Calculated properties

r²SCAN predicts that intermetallic MgHfAgAu [F-43m, cubic] has a DOS at EF with SOC of 0.44 per eV per atom.
r²SCAN predicts that intermetallic Ni5Ir [Cm, monoclinic] has a DOS at EF with SOC of 1.39 per eV per atom and a cohesive energy per atom with spin-orbit coupling (SOC) of 4.82 eV/atom.
r²SCAN predicts that intermetallic Ca2AgAu [P21/m, monoclinic] has a DOS at EF with SOC of 0.63 per eV per atom.
r²SCAN gives Hf2ZrNi3PdAs4 [Pm, monoclinic] a DOS at EF with SOC of 0.13 per eV per atom.